Calculated properties

cubic Sr₅Rh₆O₁₈ (Im-3) by r2SCAN → bulk modulus 112 GPa
monoclinic Li₄Ni₃Sn(PO₄)₄ (Pm) by r²SCAN+U → bulk modulus 84 GPa
tetragonal BaLa₂O₂ (I4/mmm) by PBEsol → bulk modulus 22 GPa
monoclinic Ti₄Se (P2/c) by r2SCAN → bulk modulus 103 GPa
cubic osmium monosilicide (Pm-3m) by r2SCAN → bulk modulus 319 GPa
rhombohedral Ti₃C₂ (R-3m) by r2SCAN → bulk modulus 167 GPa
monoclinic La₃NiPd (C2/m) by r²SCAN+rVV10 → bulk modulus 42 GPa
tetragonal Zn₄BeS₅ (I-4) by r²SCAN+rVV10 → bulk modulus 85 GPa
tetragonal ordered Mg₀.₅Hg₀.₅SnAs₂ (I-4) by r²SCAN+rVV10 → bulk modulus 56 GPa
Mn2ZnGa (P4/mmm) by r2SCAN → bulk modulus 90 GPa
orthorhombic Fe₂Ir (Cmcm) by r2SCAN → bulk modulus 221 GPa
monoclinic RbAuS₃ (C2/c) by r²SCAN+rVV10 → bulk modulus 18 GPa